Simulation summary

[ωB97M-V//PBE0-D3(BJ)] gas-phase reaction GaCl2(NiPr2) → GaCl2(NHiPr) + propene (remark: not checked against measurements): enthalpy of reaction at 298 K = 67.9 kJ/mol, Gibbs free energy change of the reaction at 298 K and 1 bar = 9 kJ/mol, Gibbs free energy change of the reaction at 500 K and 1 bar = -31 kJ/mol, Gibbs free energy change of the reaction at 700 K and 1 bar = -71 kJ/mol
[r²SCAN+rVV10//rev-vdW-DF2] reaction Ru(acac)2(CO)* → Ru(acac)2* + CO* on Ru(0001), acac: acetylacetonate (remark: this method puts whole depositions too far uphill): ΔE_r (each adsorbed species calculated separately) = -0.13 eV
[r²SCAN-D4/SMD//B3LYP-D4] reaction producing SnCl(OH)₃ plus Zn(OH)₂(H₂O)₂ from Zn(OH)(OSn(OH)₃)(H₂O)₂ and HCl in aqueous medium, 1 mol dm⁻³ in pure water, undissociated forms, no explicit solvent (remark: checked against only a few measurements): Gibbs free energy of reaction at 25 °C = -51.2 kJ/mol
[r2SCAN meta-GGA] amorphous InGaZnO4 of low density (5.53 g/cm³), Zn atom (bonded to 4 O; 3.43 Å from the defect) at interstitial H (charge -1; as a hydroxyl; nearest metals Zn at 2.4 Å, Ga at 2.5 Å, In at 2.5 Å, In at 2.8 Å and Ga at 3.2 Å) (remark: such values missed their lab check; a learned potential made the glass; metals trap two of the electrons, and in HSE06 such forms are almost never as stable as charge +1; includes a lasting rearrangement of the glass): nuclear quadrupole coupling constant C_Q of ⁶⁷Zn = -20.2 MHz, EFG tensor asymmetry = 0.21
[r²SCAN+rVV10] free-standing (010) slab of monoclinic (P21/c) ZrO₂ with 12 cation layers, pristine surface (remark: not checked against measurements): CN_eff (cation layer 1 from the surface, two-face average) = 5.2, CN_eff (cation layer 2 from the surface, two-face average) = 6.5, CN_eff (cation layer 3 from the surface, two-face average) = 6.6, CN_eff (cation layer 4 from the surface, two-face average) = 6.7, CN_eff (cation layer 5 from the surface, two-face average) = 6.7, CN_eff (cation layer 6 from the surface, two-face average) = 6.7
[scalar-relativistic r²SCAN] an isolated pair of neutral K and Tl atoms, lowest electronic state found, classical scattering by the repulsive part of the potential, Tl striking K at rest, by laboratory energy (remark: not checked against measurements): nuclear stopping cross-section S_n(E) at E = 623 eV = 812 eV Å², nuclear stopping cross-section S_n(E) at E = 1868 eV = 1470 eV Å², nuclear stopping cross-section S_n(E) at E = 6227 eV = 2640 eV Å², nuclear stopping cross-section S_n(E) at E = 18682 eV = 4100 eV Å²
[ωB97M-V//ωB97X-D3(BJ)] the gas-phase dissociation MoCpCl(CO)2⁻ → MoCl(CO)2⁻ + Cp (remark: not checked against measurements): dissociation energy D_0 = 3.82 eV
[RPBE on rescaled r²SCAN geometries] MoP (P-6m2), free-standing 0.92 nm diameter [10-10] nanowire, 26 atoms per repeat, as Mo13P13 (remark: functionals differ widely on its moments): largest local magnetic moment on any atom = 0.55 μB, lowest signed atom-resolved magnetic moment (positive along the largest moment) = -0.55 μB, sum of local magnetic moments per 26-atom cell = 0.00 μB
[r2SCAN meta-GGA] amorphous In-Zn-O with In:Zn = 1:3, In atom (bonded to 5 O; to 6 O without the defect; 2.17 Å from the defect) at an O vacancy (charge +2; the missing O was bonded to 3 In and 1 Zn; nearest metals In at 2.0 Å, In at 2.2 Å, In at 2.6 Å, Zn at 2.8 Å and Zn at 2.9 Å) (remark: such values missed their lab check, which had only other elements; a learned potential made the glass; includes a lasting rearrangement of the glass): ¹¹⁵In C_Q = 146 MHz, EFG tensor asymmetry = 0.61
[rev-vdW-DF2//r²SCAN+rVV10] otherwise Cl-covered Ge(001) with a (2×1) reconstruction, reaction SiH2Cl2(g) → SiHCl2* + H* (dissociative adsorption) at the two atoms of one dimer (bare Ge and bare Ge), surface cell area 2.56 nm² (remark: r2SCAN+rVV10 missed its lab check on barriers): activation energy from the adsorbed state = 0.94 eV, E_TS − E(separated reactants) = 0.27 eV, activation energy of the reverse reaction = 1.49 eV, effective energy barrier (largest climb from any state to any later state on the path) = 0.94 eV
[transition-state theory with Eckart tunneling on r²SCAN-D4//ωB97X-D3(BJ)] gas-phase reaction HfCpCl3 + Si(OH)3(Si(OH)3) → Hf(Si(OH)3)CpCl2 + SiCl(OH)3, second reactant: a molecular model of an oxygen vacancy, which is an Si-Si bond; surface modeled: silica (remark: not checked against measurements; another of the model's groups binds in the highest saddle, which may lie too low; a far lower saddle may exist): log10 of the bimolecular rate constant in cm³/(molecule·s) at 100 °C (high-pressure limit) = -25.4, log10 of the bimolecular rate constant in cm³/(molecule·s) at 200 °C (high-pressure limit) = -24.0, log10 of the bimolecular rate constant in cm³/(molecule·s) at 300 °C (high-pressure limit) = -23.1, log10 of the bimolecular rate constant in cm³/(molecule·s) at 400 °C (high-pressure limit) = -22.5
[HSE06 on r²SCAN+rVV10 geometries] a 4-layer stack of MoSe2 in AbA CaC AbA BcB stacking, sites lettered from the bottom, anions in capitals (remark: not checked against measurements): calculated band gap = 1.55 eV